Calculated properties

Task: estimate the SevenNet-0 (machine-learned potential) result for Mn1 Ni2 Pt1 in Pmm2 (+1% (001) biaxial strain) (remark: doubtful: this method may have relaxed the cell to another structure than the given one).
Answer: energy relative to the unstrained cell -0.886 meV/atom and mean in-plane stress, positive in tension 1.690 GPa

Task: estimate the PBEsol result for ordered MgS₀.₅Te₀.₅ in P3m1 (-2% (112̄0) biaxial strain).
Answer: energy relative to the unstrained cell 4.146 meV/atom and mean in-plane stress, positive in tension -1.089 GPa

Q: What does PET-OMat-S+D3(BJ) (machine-learned potential) give for ordered CdSe₀.₅Te₀.₅ in R3m (biaxially strained by +3% in the (0001) plane, cell otherwise fixed)?
A: The energy relative to the unstrained cell is 16.54 meV/atom and the mean in-plane stress, positive in tension is 2.609 GPa.

Q: What does PET-OMat-S (machine-learned potential) give for Fe3 Mn3 N2 Sn2 in P4̄m2 (+0.8% (100) biaxial strain)?
A: The energy relative to the unstrained cell is 0.901 meV/atom and the mean in-plane stress, positive in tension is 1.485 GPa.

Q: What does PBE give for YSc2InN4 in P2/m (+3% shear strain between [100] and [010]) (remark: doubtful: it includes the strain energy of another functional's geometry)?
A: The energy relative to the unstrained cell is 4.701 meV/atom.

Q: What does MACE-MPA-0 (machine-learned potential) give for ordered Ta₀.₅Nb₀.₅P in Imm2 (+1% [010] uniaxial strain)?
A: The energy relative to the unstrained cell is 1.419 meV/atom and the uniaxial stress, positive in tension is 2.921 GPa.

Task: estimate the LDA result for Ca1 Cd2 O4 Zn1 in Pm ([010], [001] shear strain component = +1.2%).
Answer: energy relative to the unstrained cell 0.114 meV/atom and shear stress 0.191 GPa

Task: estimate the vdW-DF-C09 result for O5 Ti1 W1 in Amm2 (-2.4% (001) biaxial strain).
Answer: energy relative to the unstrained cell 25.56 meV/atom and mean in-plane stress, positive in tension -12.49 GPa

Q: What does PET-OMat-S (machine-learned potential) give for Fe1 Ni2 Pt3 in Pmmm (+1.5% (001) biaxial strain)?
A: The energy relative to the unstrained cell is 6.751 meV/atom and the mean in-plane stress, positive in tension is 5.255 GPa.

Q: What does SevenNet-l3i5 (machine-learned potential) give for ordered Ge₀.₂₅Si₀.₇₅O₂ in C2/m (uniaxial ε_[001] = +2%, ε⊥ = 0)?
A: The energy relative to the unstrained cell is 3.809 meV/atom and the uniaxial stress, positive in tension is 7.139 GPa.

Task: estimate the PBE result for KYS2 in R-3m (+3% uniaxial strain along [1-100], other dimensions held).
Answer: energy relative to the unstrained cell 6.165 meV/atom and uniaxial stress, positive in tension 2.537 GPa

Task: estimate the PET-OMat-S (machine-learned potential) result for Ru2CoNiSi8 in Cm (+2% uniaxial strain along [010], other dimensions held).
Answer: energy relative to the unstrained cell 4.052 meV/atom and uniaxial stress, positive in tension 4.627 GPa

Task: estimate the PBE result for ZrSiC2 in Cm (-1% uniaxial strain along [001]).
Answer: energy relative to the unstrained cell 1.281 meV/atom and uniaxial stress, positive in tension -3.259 GPa

Q: What does MACE-MPA-0 (machine-learned potential) give for Al1 Ga4 In1 N6 in Cm (+2% [100] uniaxial strain)?
A: The energy relative to the unstrained cell is 3.586 meV/atom and the uniaxial stress, positive in tension is 4.735 GPa.

Q: What does PET-OMAD-S (machine-learned potential) give for zinc-blende aluminum nitride (+1.6% (110) biaxial strain)?
A: The energy relative to the unstrained cell is 6.961 meV/atom and the mean in-plane stress, positive in tension is 6.591 GPa.

Task: estimate the MACE-MPA-0+D3(BJ) (machine-learned potential) result for Sb4S3Se3 in Pmc21 (+1.2% uniaxial strain along [001]).
Answer: energy relative to the unstrained cell 0.352 meV/atom and uniaxial stress, positive in tension 0.355 GPa